{"compound": "V₂Ta₃C₅", "space_group": "No. 12", "system": "(100) surface plane, 13.3 Å thick layer", "method": "r2SCAN+SOC", "WF [eV]": 4.26}